First-principles data

compound	symmetry	method	reflectance at 450 nm [%]	reflectance at 550 nm [%]	reflectance at 633 nm [%]	reflectance at 650 nm [%]
YPt2O4	I41/a, #88	r2SCAN	15	11	22	25
Sr4PtAu	P4/mmm, #123	r2SCAN	51	78	69	68
Pd15GaBi4	P4/mmm, #123	r2SCAN	65	66	67	67
TiPt2	Cmcm, #63	r2SCAN	59	54	51	52
AuZn3	P63/mmc, #194	r2SCAN	69	61	51	49
LaTiGe3	P63/mmc, #194	r2SCAN	55	50	49	49
La3Co4Sn13	Pm-3n, #223	r2SCAN	56	61	60	60
Sc6Ni5Ir	Cmmm, #65	r2SCAN	36	32	42	45